{"formula": "Pd2SrZr", "sg": "P4/mmm", "xc": "rev-vdW-DF2", "frequency of the lowest Γ-point optical mode (negative values denote imaginary frequencies) [cm^-1]": 65.66}